Calculated properties

compound & space group & case & method & remark & Hf-177 isotropic HFCC [MHz] & b(¹⁷⁷Hf) in A∥ = a + 2b [MHz] \\
\hline
monoclinic HfO2 & P21/c & W on Hf's site, charge -2, spin 1, about C1 symmetry, nucleus: Hf with 7 O at 2.04 to 2.25 Å, 3.45 Å from the atom with the most spin & PBEsol on HSE06 geometries & hardly checked against measurements for such a metal; this charge is never the stable one; the isotropic part lacks core polarization & 15.7 & 0.30 \\